At the r2SCAN meta-GGA level, rhombohedral Ra2LaTaO6 in R-3, no. 148 shows a net magnetic moment μ of 0.00 Bohr magnetons per atom.

At the r2SCAN meta-GGA level, WC-type vanadium mononitride shows a ρ_calc of 6.36 g/cm3, a cohesive energy (E_coh) of 6.09 eV/atom and an electronic density of states at the Fermi level N(E_F) of 0.102 per eV per atom. Experiment gives VN (NaCl type, Fm-3m) a density of 6.102 g/cm³ (X-ray density). Experiment gives VN (rock-salt, Fm-3m) a cohesive energy of 6.25 eV per atom.

At the r2SCAN meta-GGA level, a (110)-oriented orthorhombic LuTcN3 surface in Pnma, no. 62 shows a surface energy per unit area of 0.94 J/m^2.

According to r2SCAN meta-GGA, cubic Cs3OI in Pm-3m, no. 221 has a net magnetic moment μ of 0.00 Bohr magnetons per atom.